Simulation summary

r2SCAN+rVV10 run on intermetallic Co4Ni5 (1 0 0) surface (space group No. 139), 7.4 Å film (remark: doubtful: it includes the strain energy of another functional's geometry) finished: surface formation energy = 2.9 J m⁻²
r2SCAN meta-GGA run on Sr4Ti4O11 (space group Pmm2) finished: a = 5.542 Å, lattice constant b = 7.807 Å, lattice parameter c = 5.544 Å, D_calc = 4.971 g/cm³, mean nearest-neighbour (NN) spacing = 2.088 Å, mean interatomic distance between titanium and its 5 nearest neighbouring atoms = 1.951 Å
optPBE-vdW run on Ga2SiSe (1 1 0) surface (space group No. 122), 4.0 Å film (remark: doubtful: it includes the strain energy of another functional's geometry) finished: surface formation energy = 0.6 J m⁻²
HSE06 hybrid DFT run on Ge6Si5C (space group No. 6), phosphorus on the germanium site (site 2 of 6), 1 in 12 finished: density of states within about 0.4 eV of the Fermi energy = 0.106 states/eV per atom
HSEsol run on intermetallic ZrTi2Mn (1 1 0) surface (space group No. 123), 8.5 Å film (remark: doubtful: it includes the strain energy of another functional's geometry) finished: surface formation energy = 2.2 J m⁻²
DFT (PBEsol) run on Mn3Ru3ZnP4 (manganese ruthenium zinc phosphide) (space group No. 187), selenium on the phosphorus site (9-fold site), 1 in 12 finished: ΔE_sub = 1.9 eV
optPBE-vdW run on Ba3HfFe2O9 (space group P-3m1), neutral Ba vacancy (site 2 of 2), 30-atom cell finished: total spin magnetic moment of the cell = 14 μB, maximum spin magnetic moment on a single atom = 2.985 μB
DFT (PBEsol) run on Pd3Se2 (space group Cmcm), (100) surface, 3.6 Å film finished: density of states within about 0.2 eV of the Fermi energy = 0.442 states/eV per atom